First-principles data

Compound & Symmetry & Case & Functional & Remark & Highest-frequency Γ mode without LO–TO splitting [cm⁻¹] \\
\hline
Ca4TeSeF4 & Cmmm & +2% biaxial strain in the (001) plane & HSE & without LO-TO splitting & 372 \\